* amorphous SiC:H with a hydrogen content of 42 at.% (simulation cell Si40C44H60), reaction Si-H + H2 → Si-H + H2 of one molecule with one Si-H bond, at one 1.49 Å bond picked for a low transition state, with the attacked Si bonded to 1 H and 3 C, and the leaving H to 1 Si, in the product: r2SCAN+rVV10 (remark: the glass is a bond-switching model) d(Si–H) between the attacked atom and the attacking atom from the molecule 1.49 Å